DFT (r2SCAN) gives the 12 Zn atoms in Ga-Zn-O in the amorphous phase (Ga:Zn at. ratio 5:1) (defect-free, quenched sample 7) (remark: not checked against measurements; a learned potential made the glass) a mean initial-state Zn 1s BE shift of the 8 atoms with 4 O nearest neighbors (vs. the overall Zn mean) of 0.05 eV and a mean initial-state Zn 1s BE shift of the 4 atoms with 5 O nearest neighbors (vs. the overall Zn mean) of -0.09 eV. DFT (r2SCAN) gives the 60 Zn atoms in amorphous In-Zn oxide (In:Zn = 1:5) (defect-free, quenched sample 6) (remark: not checked against measurements; a learned potential made the glass) a mean initial-state Zn 1s BE shift of the 5 atoms with 3 O nearest neighbors (vs. the overall Zn mean) of 0.65 eV, a mean initial-state Zn 1s BE shift of the 50 atoms with 4 O nearest neighbors (vs. the overall Zn mean) of -0.05 eV and a mean initial-state Zn 1s BE shift of the 5 atoms with 5 O nearest neighbors (vs. the overall Zn mean) of -0.19 eV. DFT (r2SCAN) predicts that the 24 Zn atoms in Ga-Zn-O in the amorphous phase (Ga:Zn at. ratio 2:1) (defect-free, quenched sample 3) (remark: not checked against measurements; a learned potential made the glass) has a mean initial-state Zn 1s BE shift of the 16 atoms with 4 O nearest neighbors (vs. the overall Zn mean) of -0.07 eV and a mean initial-state Zn 1s BE shift of the 5 atoms with 5 O nearest neighbors (vs. the overall Zn mean) of 0.06 eV.